Calculated properties

According to PBEsol ΔSCF on r2SCAN+rVV10 geometries, a surface Co atom (bonded to 7 Si, and to Hf of the adsorbate; 0.6 Å below the adsorbate-free surface's top heavy atom; one of 3 alike) beside reacted HfCl4 (split into Cl3Hf (on Co and Si) and Cl (on Co and Si)) on clean CoSi₂(111) with the surface stacking sequence Si/Co/Si (adsorbed at a surface density of 0.91 × 10¹⁴ per cm²) (remark: its lab check passed, but had no case like this; other products may be lower) has a Co 2p3/2 binding energy shift relative to the substrate peak of -0.11 eV. At the RPBE ΔSCF on r2SCAN+rVV10 geometries level, a surface Co atom (bonded to 9 Co, and to O and Mo of the adsorbate; 0.1 Å below the adsorbate-free surface's top heavy atom) beside the adsorbed product of the step MoO2Cl* → MoO2* + Cl* (earlier: MoO2Cl2 dissociates at its bond to Cl) on bare (0001)-oriented cobalt surface (adsorbed at a surface density of 1.19 × 10¹⁴ per cm²) (remark: its lab check passed, but had no case like this; the product may have lower forms; about the mean of a spin-split line) shows a Co 2p3/2 binding energy shift relative to the substrate peak of -0.08 eV.